Simulation summary

BeO (Fm3̄m, cubic) by r2SCAN → density 3.489 g/cm^3, average nearest-neighbor distance 1.812 Å, a 3.624 Å, shortest Be nearest-neighbor distance 1.812 Å [experiment: BeO (wurtzite, P63mc): density 3.02 g/cm³ (ceramic, 298 K)]
BePbN₂ (I4̄2d, tetragonal) by HSE06 → density 8.670 g/cm^3, average nearest-neighbor distance 1.891 Å, a 4.539 Å, cell parameter along the c axis 9.081 Å, average of the 4 shortest interatomic distances from the Pb site 2.168 Å
TiRe₂Mo (Fm3̄m, cubic) by r2SCAN → density 14.23 g/cm^3, average nearest-neighbor distance 2.694 Å, a 6.223 Å, average of the 8 shortest interatomic distances from the Re site 2.694 Å
YGaO2S (P4mm) by r2SCAN → density 4.783 g/cm^3, average nearest-neighbor distance 2.093 Å, a 3.729 Å, cell parameter along the c axis 5.560 Å, average of the 4 shortest interatomic distances from the Ga site 1.985 Å
W2IrCu (I4/mmm) by r2SCAN → density 18.01 g/cm^3, average nearest-neighbor distance 2.650 Å, a 3.748 Å, cell parameter along the c axis 8.183 Å, average of the 12 shortest interatomic distances from the Cu site 2.733 Å
Fe₂Co₄AlGaC₂ (I4/mmm, tetragonal) by r2SCAN → density 7.362 g/cm^3, average nearest-neighbor distance 2.029 Å, a 5.318 Å, cell parameter along the c axis 7.466 Å, mean separation ⟨d⟩ between aluminum and its 12 closest neighbors 2.653 Å, mean separation ⟨d⟩ between gallium and its 12 closest neighbors 2.653 Å
W₃NbC₄ (Amm2, orthorhombic) by r2SCAN → density 13.46 g/cm^3, average nearest-neighbor distance 2.187 Å, a 2.940 Å, b lattice parameter 5.694 Å, cell parameter along the c axis 10.21 Å, average of the 6 shortest interatomic distances from the Nb site 2.255 Å
Pt₈Ga (I4/mmm, tetragonal) by r2SCAN → density 19.90 g/cm^3, average nearest-neighbor distance 2.728 Å, a 8.309 Å, cell parameter along the c axis 3.942 Å, average of the 12 shortest interatomic distances from the Pt site 2.779 Å
CsAgHfF₆ (P312, trigonal) by r2SCAN → density 4.475 g/cm^3, average nearest-neighbor distance 2.171 Å, a 6.136 Å, average of the 6 shortest interatomic distances from the Cs site 3.023 Å
Al₃GaP₃As (Pmm2, orthorhombic) by r2SCAN → density 3.142 g/cm^3, average nearest-neighbor distance 2.379 Å, a 3.905 Å, b lattice parameter 7.811 Å, cell parameter along the c axis 5.519 Å, average of the 4 shortest interatomic distances from the Ga site 2.378 Å
Ti₆ZnSb₂ (P6̄2m, hexagonal) by r2SCAN → density 6.128 g/cm^3, average nearest-neighbor distance 2.679 Å, a 7.165 Å, cell parameter along the c axis 3.633 Å, average of the 6 shortest interatomic distances from the Zn site 2.506 Å
CaCdGe (P4/nmm) by r2SCAN → density 5.257 g/cm^3, average nearest-neighbor distance 2.925 Å, a 4.398 Å, cell parameter along the c axis 7.352 Å, average of the 12 shortest interatomic distances from the Cd site 3.089 Å
KNaSe (P4/nmm, tetragonal) by r2SCAN → density 2.707 g/cm^3, average nearest-neighbor distance 3.042 Å, a 4.737 Å, cell parameter along the c axis 7.714 Å, average of the 9 shortest interatomic distances from the K site 3.526 Å
Na₂Li₂ZrO₄ (C2/m, monoclinic) by r2SCAN → density 3.297 g/cm^3, average nearest-neighbor distance 2.046 Å, a 10.95 Å, b lattice parameter 3.225 Å, cell parameter along the c axis 7.769 Å, angle between the a and c axes of the conventional cell 127.8 degrees
TiNb₄ (R3̄m, rhombohedral) by r2SCAN → density 7.815 g/cm^3, average nearest-neighbor distance 2.758 Å, a 4.705 Å, cell parameter along the c axis 13.95 Å, average of the 8 shortest interatomic distances from the Nb site 2.847 Å
Ag₃SbSe₃ (R3c, rhombohedral) by HSE06 → density 6.230 g/cm^3, average nearest-neighbor distance 2.574 Å, a 11.62 Å, cell parameter along the c axis 9.337 Å, average of the 4 shortest interatomic distances from the Se site 2.646 Å
Au₂HgGeTeSSe₂ (P1, triclinic) by PBEsol → density 8.160 g/cm^3, average nearest-neighbor distance 2.444 Å, a 5.974 Å, b lattice parameter 6.110 Å, cell parameter along the c axis 6.879 Å, average of the 4 shortest interatomic distances from the Au site 2.640 Å
V2InN (P63/mmc) by r2SCAN → density 7.343 g/cm^3, average nearest-neighbor distance 2.229 Å, a 3.012 Å, cell parameter along the c axis 13.28 Å, average of the 3 shortest interatomic distances from the V site 2.006 Å
Cu2ZnSnS4 (I-42m) by PBEsol → density 4.691 g/cm^3, average nearest-neighbor distance 2.301 Å, a 5.375 Å, cell parameter along the c axis 10.77 Å, average of the 4 shortest interatomic distances from the Cu site 2.272 Å [experiment: density 4.54 g/cm³ (kesterite, powder, measured density, not X-ray, direct density measurement), a = 5.427, c = 10.848 Å (kesterite, powder, X-ray diffraction)]
CuGaSe₂ (P4₂/m, tetragonal) by r2SCAN → density 4.395 g/cm^3, average nearest-neighbor distance 2.308 Å, a 5.906 Å, cell parameter along the c axis 6.309 Å, average of the 2 shortest interatomic distances from the Cu site 2.261 Å [experiment: CuGaSe2 (chalcopyrite, I-42d): density 5.56 g/cm³]
ordered HfSe₀.₅S₁.₅ (P3̄m1, trigonal) by r²SCAN+D3(BJ) → density 6.363 g/cm^3, average nearest-neighbor distance 2.562 Å, a 7.316 Å, cell parameter along the c axis 5.991 Å, mean separation ⟨d⟩ between sulfur and its 3 closest neighbors 2.544 Å, mean separation ⟨d⟩ between selenium and its 3 closest neighbors 2.657 Å
Cu₂ZnSiSeSTe₂ (Cm, monoclinic) by HSE06 → density 5.236 g/cm^3, average nearest-neighbor distance 2.348 Å, a 7.978 Å, b lattice parameter 8.188 Å, cell parameter along the c axis 6.934 Å, angle between the a and c axes of the conventional cell 124.7 degrees
BeZn₃S₄ (R3m, rhombohedral) by r2SCAN → density 3.785 g/cm^3, average nearest-neighbor distance 2.245 Å, a 3.722 Å, cell parameter along the c axis 36.59 Å, shortest Zn nearest-neighbor distance 2.306 Å
Li₄AgAu₃Te₄ (C2/m, monoclinic) by PBEsol → density 6.889 g/cm^3, average nearest-neighbor distance 2.676 Å, a 11.93 Å, b lattice parameter 8.310 Å, cell parameter along the c axis 7.626 Å, angle between the a and c axes of the conventional cell 128.0 degrees
ordered InI₀.₅Cl₀.₅ (C2/m, monoclinic) by PBEsol → density 4.395 g/cm^3, average nearest-neighbor distance 2.741 Å, a 10.21 Å, b lattice parameter 5.392 Å, cell parameter along the c axis 11.51 Å, angle between the a and c axes of the conventional cell 110.8 degrees
Sn₃Ge₃Se₃STe₂ (Cm, monoclinic) by PBEsol → density 6.002 g/cm^3, average nearest-neighbor distance 2.744 Å, b lattice parameter 4.122 Å, cell parameter along the c axis 8.336 Å, mean separation ⟨d⟩ between selenium and its 3 closest neighbors 2.811 Å, mean separation ⟨d⟩ between sulfur and its 3 closest neighbors 2.673 Å
MgLa₂InN (P4/mmm, tetragonal) by r2SCAN → density 5.954 g/cm^3, average nearest-neighbor distance 2.619 Å, a 5.167 Å, cell parameter along the c axis 4.502 Å, average of the 2 shortest interatomic distances from the Mg site 2.251 Å
HgAlTlSnBr₄ (Cm, monoclinic) by PBEsol → density 5.966 g/cm^3, average nearest-neighbor distance 2.873 Å, a 12.97 Å, b lattice parameter 4.358 Å, cell parameter along the c axis 9.359 Å, angle between the a and c axes of the conventional cell 113.7 degrees
Zr₂PdAu (Fm3̄m, cubic) by r2SCAN → density 10.46 g/cm^3, average nearest-neighbor distance 2.926 Å, a 6.757 Å, average of the 8 shortest interatomic distances from the Zr site 2.926 Å
Cd₂Mg₂STe₃ (Amm2, orthorhombic) by r2SCAN → density 4.520 g/cm^3, average nearest-neighbor distance 2.661 Å, a 4.465 Å, b lattice parameter 8.976 Å, cell parameter along the c axis 12.62 Å, mean separation ⟨d⟩ between tellurium and its 4 closest neighbors 2.797 Å
MgGa₂PbN₄ (I4̄2m, tetragonal) by r2SCAN → density 6.753 g/cm^3, average nearest-neighbor distance 2.010 Å, a 4.683 Å, cell parameter along the c axis 9.575 Å, average of the 4 shortest interatomic distances from the Pb site 2.175 Å
WCrMo (Fmm2) by r2SCAN → density 12.77 g/cm^3, average nearest-neighbor distance 2.627 Å, mean separation ⟨d⟩ between chromium and its 14 closest neighbors 2.821 Å, mean separation ⟨d⟩ between molybdenum and its 14 closest neighbors 2.833 Å